{"formula": "gaseous SbCl3(NMe3)", "case": "name: trichloro(trimethylamine)antimony", "xc": "ωB97X-D3(BJ)", "widest angle at antimony between Sb–Cl and Sb–N bonds [°]": 172}